First-principles data

- AlVO4 (I-43d, No. 220): DFT-r2SCAN net magnetic moment 0.0 μB per atom
- Sr13LuCu27PdO28 (P1, No. 1): B3LYP volume 16 Å³ per atom